Crystal; Theory; Remark; E_f (q = 0, Zr-rich, μ_Ta = μ(bcc Ta)) [eV]; E_f (q = 0, Se-rich, μ_Ta = μ(bcc Ta)) [eV]
Ta substitutional at the Zr site of freestanding single-layer 1T-ZrSe2; rev-vdW-DF2; "a lower bound, as the guest's own compounds aren't counted; not checked against measurements"; 2.04; -1.86